{"formula": "180° polarization domain wall on the (010) plane of orthorhombic ZrO₂ (space group No. 29, Pca2_1)", "case": "tetragonal pattern kept, polar layers shifted by half a cell, -3% biaxial strain perpendicular to the polar axis", "xc": "r2SCAN+rVV10", "remark": "not checked against measurements", "EDW [mJ/m²]": 335, "coherent domain-wall motion barrier per step, with O kept in its cation tetrahedron [mJ/m²]": 16.2, "zero-barrier field for whole-wall motion (T = 0 K, oxygen remaining in its tetrahedral cation cage) [MV/cm]": 1.0, "change in polarization across the wall, with oxygen staying in its cation tetrahedron [μC cm⁻²]": 128.5, "dilatation normal to the domain wall [pm]": 10}
{"formula": "CuAl₂ (copper dialuminide)", "sg": "I4/mcm", "case": "Fe substituting for Cu", "xc": "RPBE + defect scattering theory", "remark": "not checked against measurements; it's magnetic in only some functionals", "orientationally averaged specific residual resistivity (dilute limit) [μΩ cm per at.%]": 7.44}
{"formula": "β-Si3N4(0001) with 6.0 NH2 and 6.0 NH per nm²", "case": "Si atom (in H7HfIN3Si; bonded to 2 H, N and I) of the adsorbed product of the step Hf-N-H* + SiH2I2 → Hf-N-SiH2I* + HI (earlier: HfCl4 binds at N-H and loses Cl as HCl, then NH3 replaces the grafted group's Cl with NH2, releasing HCl (three times)), coverage 0.67 per nm²", "xc": "r2SCAN ΔSCF on r2SCAN+rVV10 geometries", "remark": "its lab check passed, but had no case like this; the product may have lower forms", "Si 2p3/2 XPS binding energy referred to the vacuum level of the surface before adsorption and calibrated to a single measured peak [eV]": 104.98, "silicon 2p3/2 core-electron binding energy shift (ΔCEBE) from the same level in the substrate [eV]": 0.31, "Si 2p3/2 core-level shift excluding final-state screening, relative to the same line of the substrate [eV]": 0.05, "relaxation contribution to the Si 2p3/2 chemical shift with respect to the substrate peak [eV]": 0.26}
{"formula": "CF3 adsorbed on bare NiSi(010), in the setting Pnma, whose b is the shortest axis", "case": "coverage 0.89 per nm², intact", "xc": "r2SCAN+rVV10", "remark": "the thin slab distorts; the surface is metastable, as it has a lower form; at best metastable, as a reacted form is lower in r2SCAN+rVV10", "shortest C-Si bond length between adsorbate and surface [Å]": 1.96, "largest C-F bond length change, adsorbed minus free molecule [Å]": 0.039}
{"formula": "reaction Ru(CO)(PH₃)(g) → Ru(CO)(g) + PH₃(g)", "xc": "PBE0-D3(BJ)//ωB97X-D3(BJ)", "remark": "not checked against measurements; a ground state's spin is unsure", "BDE at 0 K [eV]": 1.35}
{"formula": "aqueous-phase silicon–nitrogen bond scission by HF₂⁻ in silicon oxynitride modeled as the Si(OSiH₃)₃-NHSiH₃ cluster", "case": "3 extra explicit H2O, [etchant] = 1 M, associative pathway", "xc": "ωB97M-V/SMD//B3LYP-D4", "remark": "this method missed its lab check", "G_rel of the product complex (25 °C, reference: infinitely separated reactants) [kJ mol⁻¹]": -25.1}
{"formula": "interstitial Ge in amorphous Si₃N₄", "case": "in charge state 0, mean value across supercells", "xc": "PBEsol on r2SCAN geometries", "remark": "not checked against measurements; a learned potential made the glass; the guest binds to a flaw of the glass in some cells; a lower path may be missing", "energy barrier to migrate 10 Å from the most stable site [eV]": 4.02}
{"formula": "perovskite polymorph of KTaO₃", "case": "(001)-oriented film under -2% biaxial strain, space group P4mm, pseudocubic axes with a ≤ b, single domain, 0 K, constant strain", "xc": "DFT-LDA", "remark": "the same calculation in r2SCAN+rVV10 missed its lab check; the cell is polar, so this may be a frozen ferroelectric's response; r2SCAN+rVV10 missed a lab check of how strain shifts anatase's soft mode; the soft mode is very sensitive to the pseudopotentials", "out-of-plane polarization change ΔP⊥ under a field of 1 MV/cm applied in the softer sense [μC cm⁻²]": 3.66, "stored energy density U (E = 1 MV/cm, out of plane, softer polarity) [J/cm³]": 1.93}
{"formula": "reaction Al(CH3CH(CH2)CH3)2(CH2CHCH2)* → Al(CH3CH(CH2)CH3)(CH2CHCH2)* + CH3CH(CH2)CH3* on Al/Ni-terminated NiAl(110)", "xc": "harmonic transition-state theory on RPBE//rev-vdW-DF2", "remark": "the barrier may be far too high, as the path may not begin at the reactant's lowest pose; the reactant is unbound in this method, so this means little", "log10 of the forward rate coefficient in s⁻¹ at 200 °C": 7.4, "log10 of the forward rate coefficient in s⁻¹ at 300 °C": 8.3, "log10 of the forward rate coefficient in s⁻¹ at 400 °C": 8.9}
{"formula": "gaseous SiFClI", "case": "name: chlorofluoroiodosilyl radical", "xc": "binary-encounter-Bethe (BEB) theory on Hartree-Fock orbitals with an ωB97M-V threshold", "remark": "not checked against measurements", "maximum total electron ionization cross section σ_max [Å²]": 11.3, "electron energy at the peak of the ionisation cross section [eV]": 66}
{"formula": "B2 ruthenium aluminide", "sg": "Pm3̄m", "case": "Pd substituting for Al", "xc": "DFT (PBEsol)", "remark": "not checked against measurements", "ΔE^f (hydrostatic, ΔV/V0 = -1.5%) [meV]": 51, "ΔE^f (hydrostatic, ΔV/V0 = +1.5%) [meV]": -46, "strain-induced change in formation energy, (001) biaxial strain of -2% [meV]": 56, "strain-induced change in formation energy, (001) biaxial strain of +2% [meV]": -77, "strain-induced shift in formation energy, uniaxial stress along [100], ε = -1% [meV]": 10, "strain-induced shift in formation energy, uniaxial stress along [100], ε = +1% [meV]": -13}
{"formula": "surface step HI* + Cl* → HCl* + I* on an Ru(0001) slab carrying 7.9 preadsorbed Cl atoms per nm²", "case": "slab area 1.02 × 10⁻¹⁴ cm² per cell", "xc": "harmonic transition-state theory on RPBE//rev-vdW-DF2", "remark": "an adsorbed state may be short-lived; the barrier may be too high, as the path starts above the reactants' lowest state", "log10(kf/s⁻¹) at 200 °C, per site at unit coverages": -6.7, "log10(kf/s⁻¹) at 300 °C, per site at unit coverages": -3.6, "log10(kf/s⁻¹) at 400 °C, per site at unit coverages": -1.4}
{"formula": "Mn + Cs system (two neutral atoms in free space)", "case": "lowest state found, E_int/Vnn, with Vnn the nuclear repulsion energy", "xc": "scalar-relativistic r2SCAN", "remark": "not checked against measurements", "screening function φ(2.2 Å)": 0.000214, "screening function φ(2.4 Å)": 0.000129, "screening function φ(2.6 Å)": 6.96e-05, "screening function φ(2.8 Å)": 2.78e-05, "screening function φ(3 Å)": 2.41e-07, "screening function φ(3.25 Å)": -1.73e-05}
{"formula": "V_O defect in amorphous InGaZnO₄ with a low density of 5.24 g/cm³", "case": "sample-averaged", "xc": "HISS + transition-state theory with r2SCAN prefactors", "remark": "a learned potential made the glass; not checked against measurements", "log₁₀(D / cm² s⁻¹) at 100 °C for EF = E_CBM, including trapping at q = 0": -32.7, "log₁₀(D / cm² s⁻¹) at 200 °C for EF = E_CBM, including trapping at q = 0": -25.8, "log₁₀(D / cm² s⁻¹) at 300 °C for EF = E_CBM, including trapping at q = 0": -21.4, "log₁₀(D / cm² s⁻¹) at 400 °C for EF = E_CBM, including trapping at q = 0": -18.3}
{"formula": "alpha-aluminum oxide", "case": "As substituting for Al, q = +2", "xc": "r2SCAN meta-GGA", "average Bader charge of 3 O atoms 1.8 Å from the defect center [e]": -1.43, "average Bader charge of 3 O atoms 1.9 Å from the defect center [e]": -1.48, "net Bader charge of one aluminum atom located 2.7 Å from the centre of the defect [e]": 2.50, "average Bader charge of 3 Al atoms 2.9 Å from the defect center [e]": 2.51, "average Bader charge of 3 O atoms 3.2 Å from the defect center [e]": -1.67, "average Bader charge of 2 Al atoms 3.3 Å from the defect center [e]": 2.51}
{"formula": "amorphous hydrogenated silicon carbide (a-SiC:H) containing 42 at.% hydrogen (Si₄₀C₄₄H₆₀ model)", "case": "reaction Si-CH3 + H2 → Si-H + CH4 of one molecule with one Si-CH3 bond, at one 1.88 Å bond picked for a low transition state and for a low product, with the attacked Si bonded to 2 C and 2 Si, and the leaving C to 3 H and 1 Si at angles of 108°, 109° and 114° to the bond, in the product", "xc": "r2SCAN+rVV10", "remark": "the glass is a bond-switching model", "Bader charge on the attacked Si atom [e]": 1.37, "Bader charge of the molecule's attacking hydrogen [e]": -0.65}
{"formula": "second transition state in the aqueous cleavage of the Ti-N bond of Ti(OH)3-NH2 (a cluster model of the oxidised surface of a nitride of Ti) by HF with H3O⁺", "case": "3 further explicit waters, etchant at 1 mol/L, its parts already together, a path on which the metal first binds the new group; at this point: Ti-N breaks and H transfer", "xc": "ωB97M-V/SMD//B3LYP-D4", "Wiberg bond order (WBO) of the titanium–nitrogen bond to the leaving group": 0.06, "IAO charge on the central Ti atom [e]": 1.46, "leaving-nitrogen IAO charge [e]": -0.86}
{"formula": "amorphous In-Ga-Zn-O (In:Ga:Zn = 2:1:3)", "case": "In atom (bonded to 5 O; to 6 O without the defect; 3.76 Å from the defect) at an O vacancy (charge 0; the missing O was bonded to 1 In, 1 Ga and 2 Zn; nearest metals Zn at 1.7 Å, In at 1.7 Å, Ga at 2.0 Å, Zn at 2.4 Å and Zn at 3.5 Å)", "xc": "r2SCAN meta-GGA", "remark": "not checked against measurements; a learned potential made the glass; it may ionize in a larger cell; includes a lasting rearrangement of the glass; with the core hole its sign may differ", "initial-state In 1s core-level binding energy shift relative to the In average in the defect-free film [eV]": 0.48, "initial-state In 1s core-level binding energy shift relative to the same atom in the defect-free structure [eV]": 0.06}
{"formula": "gas-phase reaction PCl2(NCO) → PCl2 + NCO", "xc": "PBE0-D3(BJ)", "remark": "not checked against measurements", "bond dissociation enthalpy at 298 K [kJ mol⁻¹]": 343.2, "reaction entropy ΔSr (298 K, 1 bar) [J/(mol K)]": 157}
{"formula": "polar orthorhombic (Pca21) Hf0.5Zr0.5O2 with Ti on 6.25% of the cation sites", "case": "(001) film at 0% biaxial strain, one quasi-random Hf15Zr15Ti2O64 cell, uniform polarization reversal with the polar and spacer layers swapping roles", "xc": "r2SCAN+rVV10", "VTS per cation [Å3]": 33.31, "calculated band gap Eg (at the transition state) [eV]": 3.61}
{"formula": "clean Si0.75Ge0.25(001)-2×1, strained to the lattice of Si (−1.0%)", "case": "reaction BH3(g) → BH2* + H* (dissociative adsorption; BH2 goes to the Ge atom and H to the Si atom) at the two atoms of one dimer (bare Si and bare Ge), 2.36 nm² cell", "xc": "HSE06-D3(BJ)//r2SCAN+rVV10", "remark": "r2SCAN+rVV10 missed its lab check on barriers; one random arrangement of the alloy; other bonds change too", "reverse barrier [eV]": 0.13}
{"formula": "diamond cubic silicon", "case": "substitutional Zn impurity, charge 0, spin 1, about C3v symmetry, nucleus: Si with 4 Si at 2.35 to 2.37 Å, 3.84 Å from the atom with the most spin, mean of 6 alike", "xc": "r2SCAN on HSE06 geometries", "remark": "the ground state is unsure; sensitive to the k-mesh; the isotropic part lacks core polarization", "²⁹Si Fermi contact term [MHz]": -3.67, "b(²⁹Si) (A∥ = a + 2b) [MHz]": -2.01}
{"formula": "appearance of F⁺ from gaseous CH₂FI under electron impact (co-products: CH₂I + 2 e⁻)", "xc": "ωB97M-V//ωB97X-D3(BJ)", "thermochemical threshold at 0 K [eV]": 22.06}
{"formula": "the gas-phase dissociative electron attachment e⁻ + AlMePh → AlMe + Ph⁻", "xc": "r2SCAN-D4//ωB97X-D3(BJ)", "remark": "not checked against measurements", "thermochemical threshold at 0 K [eV]": 1.56}
{"formula": "AbA-BcB-AbA-stacked 3-layer MoSe₂", "case": "site order bottom to top, uppercase = anion, symmetric double-gate doping, Tel = 300 K, fixed ions", "xc": "rev-vdW-DF2", "remark": "not checked against measurements", "share of the doped holes in layer 1 from the bottom at p2D = 0.3×10¹³ cm⁻²": 0.19, "share of the doped holes in layer 2 from the bottom at p2D = 0.3×10¹³ cm⁻²": 0.61, "share of the doped holes in layer 3 from the bottom at p2D = 0.3×10¹³ cm⁻²": 0.19, "fraction of the 2DEG in layer 1 from the bottom at sheet density ns = 0.3×10¹³ cm⁻²": 0.29, "fraction of the 2DEG in layer 2 from the bottom at sheet density ns = 0.3×10¹³ cm⁻²": 0.41, "fraction of the 2DEG in layer 3 from the bottom at sheet density ns = 0.3×10¹³ cm⁻²": 0.29}
{"formula": "wurtzite-type ZnO with calcium substituted on 4.17% of the cation sites", "case": "no applied stress, one SQS realization with cell contents Zn₄₆Ca₂O₄₈", "xc": "r2SCAN meta-GGA", "remark": "the same calculation in r2SCAN+rVV10 missed its lab check", "ε∞,⊥": 4.25, "ε∞ (E ∥ c)": 4.30}
{"formula": "organosilicate glass (SiCOH) with one methyl group to each Si (modelled as Si22C22O33H66)", "case": "reaction Si-O + H2O → Si-OH + H-O of one molecule with one Si-O bond, lowest found in a search over such bonds", "xc": "rev-vdW-DF2 on r2SCAN+rVV10 geometries", "remark": "barely checked against measurements; the glass is a bond-switching model; probably about 0.2 eV too low, to judge by coupled cluster on molecules", "ETS (vs. free gas + empty glass) [eV]": 0.98}
{"formula": "3-layer stack of GaS in AbbA BccB AbbA stacking", "case": "stacking written from the bottom layer up, anion sites capitalized", "xc": "HSE06 on r2SCAN+rVV10 geometries", "remark": "not checked against measurements", "fraction of the CBM state localized on layer 2 from the bottom [%]": 64, "fraction of the CBM state localized on layer 3 from the bottom [%]": 18}
{"formula": "reaction Ti(N(CH3)2)(NH3)(Cp)* → Ti(HN(CH3)2)(NH2)(Cp)* on N/Ti-terminated TiN(100)", "xc": "harmonic transition-state theory on RPBE//rev-vdW-DF2", "remark": "further bonds break past the saddle", "log10 of the forward rate coefficient in s⁻¹ at 200 °C": 2.1, "log10 of the forward rate coefficient in s⁻¹ at 300 °C": 3.9, "log10 of the forward rate coefficient in s⁻¹ at 400 °C": 5.1, "decadic logarithm of the backward rate coefficient in s⁻¹ at 300 °C": 1.8}
{"formula": "amorphous phase of Al₂SiO₅", "case": "reaction Si-O + HF → Si-F + H-O of one molecule with one Si-O bond, at one 1.7 Å bond picked as typical, with the attacked Si bonded to 4 O, and the leaving O to 2 Si and 1 Al at angles of 92° and 139° to the bond, in the product", "xc": "r2SCAN+rVV10", "remark": "a learned potential made the glass; other bonds change too", "separation between the Si under attack and the departing O [Å]": 3.30, "interatomic distance from the attacked Si center to the F of the reacting molecule [Å]": 1.85, "d(F_molecule–H_transferred) [Å]": 1.49, "d(O_leaving–H_transferred) [Å]": 0.99}
{"formula": "gas-phase reaction Al(CH3)3 + SiF(OH)(OSiH3)2 → Al(OSiF(OSiH3)2)(CH3)2 + CH4", "case": "second reactant: a molecular model of a silanol beside a fluoride; surface modeled: silica", "xc": "PW6B95-D3(BJ)//ωB97X-D3(BJ)", "remark": "not checked against measurements", "ΔH‡(298 K) relative to separated reactants on the singlet surface [kJ mol⁻¹]": -33.3}
{"formula": "gas-phase ion-pair formation e⁻ + Mo(CO)2(CNMe) → Mo(CO)(CNMe)⁻ + CO⁺ + e⁻", "case": "CNMe: methyl isocyanide", "xc": "ωB97M-V//ωB97X-D3(BJ)", "remark": "not checked against measurements; unsure, as CCSD(T) disagrees", "thermochemical threshold at 0 K [eV]": 15.65}